1. Mn3AlO6 in Ia-3: r2SCAN+U volume 10.0 Å³/atom
2. Co6B in P2/c: r2SCAN volume 9.9 Å³/atom
3. LiRh2O4 in Fd-3m: PBEsol volume 10.8 Å³/atom
4. LaCuSiTe4 in Cc: HSE06+D3 volume 28.7 Å³/atom
5. Hf2SnO6 in P21/c: r2SCAN+rVV10 volume 11.6 Å³/atom
6. NbInSn in Cmce: r2SCAN volume 23.0 Å³/atom
7. Li2FeF4 in P-42m: r2SCAN+U volume 12.5 Å³/atom
8. VWCu2 in P4/nmm: r2SCAN volume 13.1 Å³/atom
9. Ag5BiSeS3 in Cmc21: r2SCAN+rVV10 volume 21.3 Å³/atom
10. La2Sn2Te in I4/mmm: r2SCAN volume 31.8 Å³/atom
11. AgMg2(PO4)2 in I4cm: HSE06 volume 14.6 Å³/atom
12. CrAuAl2 in Pmmn: r2SCAN volume 16.7 Å³/atom